Calculated properties

With r²SCAN+rVV10, we obtain for an unsupported 5-cation-layer slab model of the brookite TiO2 (111) surface (pristine surface, indexed using lattice parameters 9.2, 5.4 and 5.1 Å) (remark: not checked against measurements) an in-plane surface stress τ in the direction of the 7.47 Å cell vector (positive in tension) of 0.74 N/m, a surface stress in the in-plane direction orthogonal to the 7.47 Å edge of the surface cell (positive values tensile) of -0.34 N/m and an absolute shear surface stress along the 7.47 Å lattice vector of 0.22 N/m.